Calculated properties

crystal  space group  case  observed  functional  remark  result
Co2CuAl4  R-3m  -  -  DFT-r2SCAN  -  bulk modulus 150 GPa
Al2PAs  Pmn21  -1.2% uniaxial strain along [010]  -  evGW0@r²SCAN  -  calculated energy gap 2.47 eV
AgCu7  No. 225  -  -  PET-OMat-S (machine-learned potential)  -  E_form 0.06 eV/atom
LiCd3Ta2Pd18  I4mm  -  -  DFT-r2SCAN  -  N(E) within ~0.4 eV of E_F 0.666 states/eV per atom
Ba5NiO15V4  No. 65  -  -  PBE+U  -  calculated k-mesh bandgap (can be wider than the actual bandgap, values under 0.1 eV given as 0) 0.00 eV
Al2Co3Nb  No. 123  -  -  DFT-PBEsol  -  N(E) within ~0.2 eV of E_F 0.528 states/eV per atom
Pt6In8Si  R-3  -  -  PET-MAD-S 1.6 (machine-learned potential)  without LO-TO splitting  highest optical phonon frequency at Γ 298 1/cm
Bi2SnTi6  No. 189  -  -  DFT-r2SCAN  -  ρ 7.667 g/cm³; mean nearest-neighbour distance 2.762 Å; cell length a 7.279 Å; lattice constant c 3.889 Å; avg. 1NN shell distance (Ti site) 2.989 Å
Fe2NiO6Ti  No. 146  -  -  DFT-r2SCAN  doubtful  E_form -2.02 eV/atom
Bi4S7Sn  No. 8  -4.5% uniaxial strain along [100]  -  DFT-HSE06  -  calculated lowest direct band-gap energy E_dir 0.839 eV; E_strain 6.406 meV/atom; uniaxial stress (tension positive) -1.552 GPa
InN5Sc4  No. 87  -  -  LAK  -  average volume per atom 12.0 Å3/atom
Ca2O4Sn  No. 139  at 16 GPa  Ca2O4Sn (Pbam) at ambient pressure: band gap 5.05 eV  DFT-PBEsol  -  calculated lowest direct band-gap energy E_dir 4.234 eV